Calculated properties

InGaZnO4 (amorphous, low density, 5.53 g/cm³), O atom (bonded to 2 In and 1 Ga at 1.83 to 2.13 Å) (the higher in coupling of 2 such), quenched structure 6, no defects by LAK on r²SCAN geometries (remark: such values missed their lab check; a learned potential made the glass) → nuclear quadrupole coupling constant C_Q of ¹⁷O 4.56 MHz